Computed values

At the DFT-r2SCAN level, La diffusion via vacancies in rhodium silicide (Pnma) (substitutional on the Si site, paired with a Si vacancy, b < a < c setting) shows a Bader charge of La (at the transition state) of 1.28 e, a magnetic moment of La (at the transition state) of 0 μB, a relaxation volume (at the transition state) of 16.5 Å³, a shortest La-Rh distance (at the transition state) of 2.51 Å and a shortest La-Si distance (at the transition state) of 2.90 Å.
According to DFT-r2SCAN, a-SiO$_2$ (low density) containing one interstitial La atom (q = +1, mean over supercells) (remark: the glass is a bond-switching model) has a Bader charge of La (at the start of migration) of 2.25 e, a net spin moment (at the start of migration) of 0.0 μB, a distance from La to its nearest atom (at the start of migration) of 2.11 Å and a strain energy of the glass (at the start of migration) of 8.33 eV.